Within r2SCAN+rVV10, BaZn₂Sb₂ [Pnma] is found to have a Ba a-axis RMS displacement at 298 K of 0.137 Å, a Ba rms displacement from equilibrium along b, ⟨u_b²⟩^(1/2), at 298 K of 0.111 Å, a r.m.s. amplitude of thermal vibration of Ba along the c-axis at T = 298 K of 0.114 Å, a Zn a-axis RMS displacement at 298 K of 0.127 Å, a Zn rms displacement from equilibrium along b, ⟨u_b²⟩^(1/2), at 298 K of 0.123 Å and a r.m.s. amplitude of thermal vibration of Zn along the c-axis at T = 298 K of 0.120 Å.
K₂LaBiTe₄ [P2/m] was studied in r2SCAN+rVV10, where its K a-axis RMS displacement at 298 K equals 0.152 Å, its K rms displacement from equilibrium along b, ⟨u_b²⟩^(1/2), at 298 K equals 0.148 Å, its r.m.s. amplitude of thermal vibration of K along the c-axis at T = 298 K equals 0.139 Å, its La a-axis RMS displacement at 298 K equals 0.113 Å, its La rms displacement from equilibrium along b, ⟨u_b²⟩^(1/2), at 298 K equals 0.100 Å and its r.m.s. amplitude of thermal vibration of La along the c-axis at T = 298 K equals 0.122 Å.
Within r2SCAN meta-GGA, V₄Co₅As₅ [I-4] is found to have a r.m.s. amplitude of thermal vibration of V along the c-axis at T = 298 K of 0.059 Å, a 298 K rms displacement ⟨u_⊥c²⟩^(1/2) of vanadium atoms of 0.059 Å, a r.m.s. amplitude of thermal vibration of Co along the c-axis at T = 298 K of 0.060 Å, a 298 K rms displacement ⟨u_⊥c²⟩^(1/2) of cobalt atoms of 0.060 Å, a r.m.s. amplitude of thermal vibration of As along the c-axis at T = 298 K of 0.063 Å and a 298 K rms displacement ⟨u_⊥c²⟩^(1/2) of arsenic atoms of 0.062 Å.
Within r2SCAN+rVV10, Ca₂AsI [R-3m] is found to have a r.m.s. amplitude of thermal vibration of Ca along the c-axis at T = 298 K of 0.110 Å, a 298 K rms displacement ⟨u_⊥c²⟩^(1/2) of calcium atoms of 0.107 Å, a r.m.s. amplitude of thermal vibration of As along the c-axis at T = 298 K of 0.114 Å, a 298 K rms displacement ⟨u_⊥c²⟩^(1/2) of arsenic atoms of 0.092 Å, a r.m.s. amplitude of thermal vibration of I along the c-axis at T = 298 K of 0.115 Å and a 298 K rms displacement ⟨u_⊥c²⟩^(1/2) of iodine atoms of 0.128 Å.
Within r2SCAN+rVV10, Ba2HgS3 [Pnma] is found to have a Ba a-axis RMS displacement at 298 K of 0.105 Å, a Ba rms displacement from equilibrium along b, ⟨u_b²⟩^(1/2), at 298 K of 0.097 Å, a r.m.s. amplitude of thermal vibration of Ba along the c-axis at T = 298 K of 0.106 Å, a Hg a-axis RMS displacement at 298 K of 0.113 Å, a Hg rms displacement from equilibrium along b, ⟨u_b²⟩^(1/2), at 298 K of 0.119 Å and a r.m.s. amplitude of thermal vibration of Hg along the c-axis at T = 298 K of 0.117 Å.
KFeH4P4O14 [P-1] was studied in r2SCAN+U+rVV10, where its K a-axis RMS displacement at 298 K equals 0.162 Å, its K rms displacement from equilibrium along b, ⟨u_b²⟩^(1/2), at 298 K equals 0.116 Å, its r.m.s. amplitude of thermal vibration of K along the c-axis at T = 298 K equals 0.148 Å, its Fe a-axis RMS displacement at 298 K equals 0.080 Å, its Fe rms displacement from equilibrium along b, ⟨u_b²⟩^(1/2), at 298 K equals 0.090 Å and its r.m.s. amplitude of thermal vibration of Fe along the c-axis at T = 298 K equals 0.087 Å.
Within r2SCAN+rVV10, TlCl₂ [I4₁/a] is found to have a r.m.s. amplitude of thermal vibration of Tl along the c-axis at T = 298 K of 0.199 Å, a 298 K rms displacement ⟨u_⊥c²⟩^(1/2) of thallium atoms of 0.201 Å, a r.m.s. amplitude of thermal vibration of Cl along the c-axis at T = 298 K of 0.208 Å and a 298 K rms displacement ⟨u_⊥c²⟩^(1/2) of chlorine atoms of 0.233 Å.
SrBiO₂I [Cmcm] was studied in r2SCAN meta-GGA, where its Sr a-axis RMS displacement at 298 K equals 0.096 Å, its Sr rms displacement from equilibrium along b, ⟨u_b²⟩^(1/2), at 298 K equals 0.109 Å, its r.m.s. amplitude of thermal vibration of Sr along the c-axis at T = 298 K equals 0.095 Å, its Bi a-axis RMS displacement at 298 K equals 0.093 Å, its Bi rms displacement from equilibrium along b, ⟨u_b²⟩^(1/2), at 298 K equals 0.098 Å and its r.m.s. amplitude of thermal vibration of Bi along the c-axis at T = 298 K equals 0.080 Å.
Ba₂Zn₂P₃ [C2/m] was studied in r2SCAN+rVV10, where its P a-axis RMS displacement at 298 K equals 0.089 Å, its P rms displacement from equilibrium along b, ⟨u_b²⟩^(1/2), at 298 K equals 0.096 Å and its r.m.s. amplitude of thermal vibration of P along the c-axis at T = 298 K equals 0.091 Å.
AuI (gold(I) iodide) [P4₂/ncm] was studied in r2SCAN+rVV10, where its r.m.s. amplitude of thermal vibration of Au along the c-axis at T = 298 K equals 0.177 Å, its 298 K rms displacement ⟨u_⊥c²⟩^(1/2) of gold atoms equals 0.170 Å, its r.m.s. amplitude of thermal vibration of I along the c-axis at T = 298 K equals 0.161 Å and its 298 K rms displacement ⟨u_⊥c²⟩^(1/2) of iodine atoms equals 0.173 Å.
MoSi2-type OsAl₂ was studied in r2SCAN meta-GGA, where its r.m.s. amplitude of thermal vibration of Os along the c-axis at T = 298 K equals 0.054 Å, its 298 K rms displacement ⟨u_⊥c²⟩^(1/2) of osmium atoms equals 0.045 Å, its r.m.s. amplitude of thermal vibration of Al along the c-axis at T = 298 K equals 0.060 Å and its 298 K rms displacement ⟨u_⊥c²⟩^(1/2) of aluminum atoms equals 0.065 Å.
hexagonal yttrium phosphate [P6₂22] was studied in r2SCAN meta-GGA, where its r.m.s. amplitude of thermal vibration of Y along the c-axis at T = 298 K equals 0.071 Å, its 298 K rms displacement ⟨u_⊥c²⟩^(1/2) of yttrium atoms equals 0.073 Å, its r.m.s. amplitude of thermal vibration of P along the c-axis at T = 298 K equals 0.059 Å, its 298 K rms displacement ⟨u_⊥c²⟩^(1/2) of phosphorus atoms equals 0.079 Å, its r.m.s. amplitude of thermal vibration of O along the c-axis at T = 298 K equals 0.084 Å and its 298 K rms displacement ⟨u_⊥c²⟩^(1/2) of oxygen atoms equals 0.102 Å.